Computed values

Task: estimate the HISS result for CuAl7 (space group P-1) (in the unit cell of AgAl7).
Answer: calculated bandgap 0.00 eV

Q: What does DFT-PBEsol give for Cd2Sn2SSe2Te (space group Pmm2) (in the unit cell of Sn2Pb2SSe2Te)?
A: The lowest q = 0 optical phonon frequency ν_opt (minus sign if imaginary) is -69.48 1/cm.